Simulation summary

We ran r²SCAN + T-matrix and Boltzmann transport on a chromium substitutional on silicon in 3C-silicon carbide [F$\bar{4}$3m] (1 × 10²⁰ cm⁻³ defects in the +1 charge state, 1 unpaired electron each, excluding scattering by free carriers) (remark: this method missed its lab check on dopants that give free carriers; the defect's scattering is probably a little low; leaves out scattering by the defect's spin or reorientation; may not be converged in the phonon mesh) and found that its lattice thermal conductivity at 200 K is 442 W/(m K), its lattice thermal conductivity at 400 K is 211 W/(m K) and its lattice thermal conductivity at 600 K is 144 W/(m K).